DFT (r2SCAN) run on Cd4TeS3 [R3m], (11-20) surface finished: surface energy γ = 0.3 J/m2
r²SCAN+rVV10 run on hexagonal Co2SbTe [P-6m2], (11-23) facet finished: surface energy γ = 1.0 J/m2
r²SCAN+rVV10 run on monoclinic TiTe3 [P2_1/m], (101) facet finished: surface energy γ = 0.3 J/m2
DFT (r2SCAN) run on orthorhombic Nd11Ir4In9 [Cmmm], (110) facet finished: surface energy γ = 0.9 J/m2
DFT (r2SCAN) run on tetragonal MnSn2 [I4/mcm], (211) facet finished: surface energy γ = 0.8 J/m2
DFT (r2SCAN) run on cubic V6ReGa [Pm-3], (110) facet finished: surface energy γ = 3.0 J/m2
DFT (r2SCAN) run on orthorhombic TiGeSi [Cmcm], (111) facet finished: surface energy γ = 1.3 J/m2
r²SCAN+rVV10 run on tetragonal Ag3BiTe4 [I-42m], (103) facet finished: surface energy γ = 0.3 J/m2
DFT (r2SCAN) run on orthorhombic GdMg2Cu [Cmcm], (021) facet finished: surface energy γ = 1.1 J/m2
DFT (r2SCAN) run on monoclinic Cu8Mg4Ge4NTe15 [Cm], (20-1) facet finished: surface energy γ = 0.4 J/m2
DFT (r2SCAN) run on Al5C3N [P63mc], (0001) surface (remark: may be polar) finished: surface energy γ = 1.3 J/m2
DFT (r2SCAN) run on monoclinic W15FeB16 [C2], (100) facet finished: surface energy γ = 3.2 J/m2
r²SCAN+rVV10 run on orthorhombic CsGaP [Immm], (011) facet finished: surface energy γ = 0.3 J/m2
DFT (r2SCAN) run on tetragonal Zr2Sb [I4/mmm], (110) facet finished: surface energy γ = 1.4 J/m2
DFT (PBEsol) run on orthorhombic KPbVO4 [Pnma], (011) facet finished: surface energy γ = 0.3 J/m2
DFT (r2SCAN) run on orthorhombic CdAlSbS [Pca2_1], (010) facet finished: surface energy γ = 0.3 J/m2
DFT (r2SCAN) run on triclinic Ba4Fe4O11 [P1], (-111) facet (remark: may be polar) finished: surface energy γ = 0.9 J/m2
DFT (r2SCAN) run on triclinic La8YSc7O24 [P-1], (11-1) facet finished: surface energy γ = 1.3 J/m2
DFT (r2SCAN) run on orthorhombic ZrVMo [Imma], (010) facet finished: surface energy γ = 2.5 J/m2
DFT (r2SCAN) run on monoclinic Pd3Au13 [C2/m], (11-5) facet finished: surface energy γ = 1.0 J/m2
r²SCAN+rVV10 run on In5Sn2Bi5 [C2/m], (311) surface (remark: perhaps lowered by a distortion) finished: surface energy γ = 0.5 J/m2
DFT (r2SCAN) run on antiperovskite Ni3CdN, (100) facet, without spin polarization finished: surface energy γ = 1.5 J/m2
DFT (r2SCAN) run on orthorhombic Ti3MoIr2 [Cmmm], (010) facet finished: surface energy γ = 2.4 J/m2
DFT (r2SCAN) run on W3Al2C [P4132], (211) surface finished: surface energy γ = 2.3 J/m2